Compound	Symmetry	Case	Functional	Result
1T'''-MoS₂	-	-	HSE06	computed band gap Eg 0.98 eV
cubic niobium rhodium germanide (NbRhGe)	#216	-	r2SCAN+rVV10	mean atomic volume 17.3 Å³/atom
CdZn2Ge3As2P4	I-42d	(110) surface	r²SCAN	IP 5.39 eV
orthorhombic barium nickel phosphide (BaNi₃P₇)	#44	element: Ba	r2SCAN, harmonic	r2SCAN-calculated lowest optical vibrational frequency at Γ (minus sign for imaginary modes) 43 cm-1; highest Γ-point phonon frequency without LO-TO splitting (r2SCAN) 490 cm-1; lowest cell-doubling phonon frequency (r2SCAN, negative if imaginary) 18 cm-1; r2SCAN imaginary soft-mode frequency (most negative value, 0 if none) 0 cm-1; r²SCAN maximum phonon frequency ω_max 490 cm-1; first moment of the normalized r2SCAN phonon density of states 224 cm-1